Computed values

[CCSD(T) with measured sublimation enthalpies] reaction Ru(CH2CHCH2)2(cod)(g) + 6 HCHO(g) → Ru(s) + 7 C2H2(g) + 6 CO(g) + 10 H2(g), cod: 1,5-cyclooctadiene: heat of reaction at 298 K (ΔH) = 14.46 eV
[ωB97M-V with measured sublimation enthalpies] reaction Mo((CH3)3CN)2(N(CH3)2)2(g) + 6 HCHO(g) → Mo(s) + 4 C2H2(g) + 4 HCN(g) + 6 CO(g) + 15 H2(g) (remark: this method missed its lab check): heat of reaction at 298 K (ΔH) = 16.28 eV
[ωB97M-V with measured sublimation enthalpies] reaction Rh(acac)3(g) + 15/2 H2(g) → Rh(s) + 6 CO(g) + 9 CH4(g), acac: acetylacetonate (remark: this method missed its lab check): heat of reaction at 298 K (ΔH) = -2.96 eV
[CCSD(T) with measured sublimation enthalpies] the reaction IrH(PF3)4(g) + 1/4 HCHO(g) → Ir(s) + 4 PF3(g) + 1/4 CH4(g) + 1/4 H2O(g): heat of reaction at 298 K (ΔH) = 2.04 eV